Simulation summary

Ru2SSb2Te [P21, no. 4], (001) surface plane, 12.0 Å thick film by HSE06 => electron affinity χ 4.1 eV
GeMg4O8Si [P3m1, no. 156], neutral O monovacancy (V(O)) (site 1 of 4), 28-atom cell, chemical potentials of the pure elements by PBE => E_form 3.8 eV
C2HfSi [R3m, no. 160], C-site As (As(C)) (next to 1 Hf and 3 Si), 1 out of 14 by PBE (remark: doubtful: the moment doesn't fit the electron count, so bands are partly filled on this k-mesh) => total spin magnetic moment of the cell 0.600 μ_B, highest spin moment of any atom 0.034 μ_B
Ge2N4Si [P21/m, no. 11], (010) surface plane, 7.6 Å thick film by PBEsol => electron affinity χ 5.0 eV
Na2MnCl4 [Pbam], (010) surface, 17.6 Å film by revPBE => highest spin moment of any atom 4.523 μ_B
C54 Si2Ti, (001) surface plane, 10.6 Å thick film by PBEsol => mean nearest-neighbour distance 2.509 Å, slab thickness d between the centres of the outermost atoms 8.517 Å, minimum interatomic distance 2.485 Å
Ag6AsCa6P4Sb [P-6, no. 174] by r2SCAN => formation energy per atom -0.9 eV atom⁻¹
CoFe, (100) film, about 8 Å thick, with Pt for the outermost Fe by PBE => mean nearest-neighbour distance 2.442 Å, vertical height h between the lowest and highest atoms 7.420 Å, distance from a substituted site to the nearest host atom in the film 2.537 Å